* C₃Ge₂S₃SiZn₃ in #157, P31m chemical order, 33% hetero-pairs: r²SCAN energy relative to the P31m order with 67% unlike pairs 6.226 meV/atom